Calculated properties

We ran Boltzmann equation in r2SCAN+U on ZrVO4 (P2/c) (remark: without scattering by spins) and found that its r2SCAN+U Boltzmann-transport phonon thermal conductivity anisotropy factor (highest/lowest direction) at T = 600 K is 1.61, its minimum over directions of the lattice thermal conductivity κl at 600 K from Boltzmann transport using r2SCAN with a Hubbard U correction is 3.41 W/(m K) and its average lattice thermal conductivity at 600 K (r2SCAN+U) is 4.57 W/(m K).